Calculated properties

With r2SCAN, we obtain for BiSbS$_3$ (P2$_1$/m, no. 11) a mean electron effective mass of 0.22 m_e.

With PBEsol+D3(BJ)-ATM, we obtain for ordered Zn$_{0.5}$Hg$_{0.5}$Te (P-4m2, no. 115) an elastic Debye temperature of 169.6 K.

Calculations on the (100) surface of MnFeNi2 (I-4m2) (7.1 Å film) with PBEsol yield a work function of 3.98 eV.

Calculations on B2 SmCd with PET-OMat-S (machine-learned potential) yield a formation energy of -0.34 eV/atom.

Calculations on the (001) face of IrSi (iridium monosilicide) (P2$_1$3, no. 198) (4.7 Å thick layer) with r2SCAN (remark: doubtful: it includes the strain energy of another functional's geometry) yield a surface energy of 1.37 J/m2.

Calculations on a S-phase MgCuAl$_2$(001) slab (14.1 Å thick layer) with PBE yield a density of states within about 0.2 eV of the Fermi level of 0.372 states/eV per atom.

With PBEsol, we obtain for a MnP-type nickel germanide(100) slab (7.9 Å thick layer) a surface energy of 2.01 J/m2.

Calculations on the (100) surface of Ga2AlAsSb2 (Imm2) (6.4 Å film) with WC (remark: doubtful: it includes the strain energy of another functional's geometry) yield a surface energy of 0.66 J/m2.